[HSE06] rhombohedral diantimony tritelluride, tungsten in an interstitial position (W(i)): W–Te nearest-neighbour bond length for charge 0 = 2.46 Å
[DD-RSH-CAM] ordered Mg0.75Cd0.25Te (No. 215), tungsten incorporated on the cadmium sublattice (WCd), ordered alloy: W–Te nearest-neighbour bond length for charge 0 = 2.77 Å, off-center distance of the W dopant, charge state 0 = 0.03 Å